Computed values

formula; system; method; Bader charge of O (ground state) [e]; Bader charge of O (with the core hole, counting its charge) [e]
α-cristobalite SiO2(101) with 4.9 single silanols per nm²; "surface O atom (bonded to H and Si, and to Hf of the adsorbate; donating an H bond to O; level with the adsorbate-free surface's top heavy atom) beside intact adsorbed HfI4, coverage 0.61 per nm²"; r2SCAN on r2SCAN+rVV10 geometries; -1.50; -0.93